Compound & Symmetry & System & Functional & Shortest Pt–P separation, defect charge -3 [Å] & off-centre displacement of the Pt atom at charge -3 [Å] \\
\hline
Ga3AlP4 & P-43m & Pt_Al, an ordered alloy & HSE & 2.30 & 0.01 \\